DFT results

Task: estimate the r2SCAN+rVV10 result for C19H15NO5 [P-1].
Answer: electron effective mass m_n* (density of states) 18 mₑ, effective density of states in the conduction band at 300 K 2e+21 cm⁻³, E_CB2 − E_CB1 0.06 eV, hole eff. mass 20 mₑ, m_h* (DOS) 10 mₑ and 300 K effective density of valence-band states N_V 8.1e+20 cm⁻³

Q: What does r2SCAN+rVV10 give for K2Np2VS6 [C2/m]?
A: The electron effective mass m_n* (density of states) is 11 mₑ, the effective density of states in the conduction band at 300 K is 9.1e+20 cm⁻³, the energy distance to the next-lowest conduction band with the same spin orientation is 0.00 eV, the separation between the spin-up and spin-down conduction band minima is 0.87 eV, the hole eff. mass is 9.0 mₑ and the m_h* (DOS) is 4.6 mₑ.

Q: What does r2SCAN+rVV10 give for C11H9F2NO3 [P21]?
A: The electron effective mass m_n* (density of states) is 11 mₑ, the effective density of states in the conduction band at 300 K is 8.6e+20 cm⁻³, the E_CB2 − E_CB1 is 0.00 eV, the hole eff. mass is 24 mₑ, the m_h* (DOS) is 18 mₑ and the 300 K effective density of valence-band states N_V is 2e+21 cm⁻³.

Q: What does r2SCAN+rVV10 give for Ba4SiBr4 [C2/m]?
A: The electron effective mass m_n* (density of states) is 0.60 mₑ, the effective density of states in the conduction band at 300 K is 1.2e+19 cm⁻³, the E_CB2 − E_CB1 is 0.90 eV, the hole eff. mass is 1.8 mₑ, the m_h* (DOS) is 3.9 mₑ and the 300 K effective density of valence-band states N_V is 1.9e+20 cm⁻³.

Task: estimate the r2SCAN+U result for Cs2Li2FeO4 [P-1].
Answer: electron effective mass m_n* (density of states) 11 mₑ, effective density of states in the conduction band at 300 K 9e+20 cm⁻³, energy distance to the next-lowest conduction band with the same spin orientation 0.12 eV, hole eff. mass 24 mₑ, m_h* (DOS) 18 mₑ and 300 K effective density of valence-band states N_V 1.9e+21 cm⁻³

Task: estimate the r2SCAN+rVV10 result for AuK2H [Cmcm].
Answer: electron effective mass m_n* (density of states) 1.1 mₑ, effective density of states in the conduction band at 300 K 2.9e+19 cm⁻³, E_CB2 − E_CB1 1.53 eV, hole eff. mass 1.2 mₑ, m_h* (DOS) 2.3 mₑ and 300 K effective density of valence-band states N_V 8.9e+19 cm⁻³

Task: estimate the r2SCAN+rVV10 result for NpCl2F [Cm].
Answer: electron effective mass m_n* (density of states) 11 mₑ, effective density of states in the conduction band at 300 K 9.5e+20 cm⁻³, energy distance to the next-lowest conduction band with the same spin orientation 0.03 eV, separation between the spin-up and spin-down conduction band minima 0.79 eV, m_h* (DOS) 16 mₑ and 300 K effective density of valence-band states N_V 1.6e+21 cm⁻³

Task: estimate the r2SCAN meta-GGA result for K3Mg2SbO6 [C2/m].
Answer: electron effective mass m_n* (density of states) 0.43 mₑ, effective density of states in the conduction band at 300 K 7.1e+18 cm⁻³, E_CB2 − E_CB1 2.47 eV, hole eff. mass 3.7 mₑ, m_h* (DOS) 5.6 mₑ and 300 K effective density of valence-band states N_V 3.3e+20 cm⁻³

Q: What does r2SCAN+rVV10 give for C18H10Cl2O2S2 [P-1]?
A: The electron effective mass m_n* (density of states) is 7.2 mₑ, the effective density of states in the conduction band at 300 K is 4.8e+20 cm⁻³, the E_CB2 − E_CB1 is 1.34 eV, the hole eff. mass is 13 mₑ, the m_h* (DOS) is 12 mₑ and the 300 K effective density of valence-band states N_V is 1e+21 cm⁻³.

Q: What does r2SCAN+rVV10 give for Na2AlBr5 [Cmcm]?
A: The electron effective mass m_n* (density of states) is 0.49 mₑ, the effective density of states in the conduction band at 300 K is 8.6e+18 cm⁻³, the E_CB2 − E_CB1 is 0.45 eV, the hole eff. mass is 5.9 mₑ, the m_h* (DOS) is 13 mₑ and the 300 K effective density of valence-band states N_V is 1.1e+21 cm⁻³.

Task: estimate the r2SCAN meta-GGA result for KGaSe2O6 [Pnma].
Answer: electron effective mass m_n* (density of states) 0.51 mₑ, effective density of states in the conduction band at 300 K 9.1e+18 cm⁻³, E_CB2 − E_CB1 0.41 eV, hole eff. mass 3.5 mₑ, m_h* (DOS) 4.0 mₑ and 300 K effective density of valence-band states N_V 2e+20 cm⁻³

Task: estimate the r2SCAN meta-GGA result for PuY2Rb3O6 [C2/m].
Answer: electron effective mass m_n* (density of states) 0.98 mₑ, effective density of states in the conduction band at 300 K 2.4e+19 cm⁻³, energy distance to the next-lowest conduction band with the same spin orientation 0.06 eV, m_h* (DOS) 22 mₑ, 300 K effective density of valence-band states N_V 2.7e+21 cm⁻³ and ΔE to next VB (same spin) 0.00 eV